Calculated properties

Compound & System & Method & Largest C-Mo-Cl angle [degrees] & Smallest C-Mo-Cp angle [degrees] & Largest C-Mo-Cp angle [degrees] & Cl-Mo-Cp angle [degrees] \\
\hline
gaseous MoCpCl(CO)3 & name: tricarbonylchloro(cyclopentadienyl)molybdenum & ωB97X-D3(BJ) & 136 & 113 & 125 & 111 \\